Task: estimate the PET-OMAD-S+D3(BJ) (machine-learned potential) result for the (110) surface of cubic BAs [F-43m] (5.1 Å film).
Answer: E$_{surf}$ 2.02 J/m2

Task: estimate the DFT-PBE result for the (010) surface of Lu2Sc3N5 [Immm] (6.9 Å film).
Answer: E$_{surf}$ 1.19 J/m2

Task: estimate the MACE-MPA-0 (machine-learned potential) result for the TaMoC$_{2}$(11$\bar{2}$0) surface [P$\bar{6}$m2] (7.4 Å film).
Answer: E$_{surf}$ 2.84 J/m2

Task: estimate the DFT-PBE result for the CoWP(0 0 1) surface [Pnma] (6.7 Å film).
Answer: E$_{surf}$ 2.45 J/m2

Q: What does CHGNet 0.3.0 (machine-learned potential) give for the (100) surface of ZrCoH3 [Cmcm] (3.5 Å film)?
A: The E$_{surf}$ is 0.73 J/m2.

Q: What does PET-OMat-S (machine-learned potential) give for the CdSn$_{2}$Te$_{3}$(10$\bar{1}$0) surface [P$\bar{3}$m1] (3.9 Å film)?
A: The E$_{surf}$ is 0.26 J/m2.

Q: What does DFT-PBEsol give for the rock-salt ScN(0 0 1) surface (6.8 Å film) (remark: doubtful: it includes the strain energy of another functional's geometry)?
A: The E$_{surf}$ is 1.41 J/m2.

Q: What does PBE+D3(BJ) give for the TlSe(10$\bar{1}$0) surface [P6$_{3}$/mmc] (9.0 Å film) (remark: doubtful: it includes the strain energy of another functional's geometry)?
A: The E$_{surf}$ is 0.25 J/m2.

Task: estimate the MACE-MPA-0 (machine-learned potential) result for the (010) surface of Be3ZnO4 [Amm2] (17.0 Å film).
Answer: E$_{surf}$ 1.18 J/m2

Task: estimate the DFT (LDA) result for the (001) surface of Co3Ni2Si10 [C2/m] (8.1 Å film) (remark: doubtful: it includes the strain energy of another functional's geometry).
Answer: E$_{surf}$ 2.40 J/m2

Task: estimate the DFT-PBE result for the (100) surface of BiSi2NbO8 [I-4m2] (6.8 Å film) (remark: doubtful: it includes the strain energy of another functional's geometry).
Answer: E$_{surf}$ 0.39 J/m2

Task: estimate the PBE+D3(BJ) result for the ordered Ga$_{0.6}$Al$_{0.4}$P$_{0.4}$As$_{0.6}$(11$\bar{2}$0) surface [R3m] (8.0 Å film) (remark: doubtful: it includes the strain energy of another functional's geometry).
Answer: E$_{surf}$ 0.90 J/m2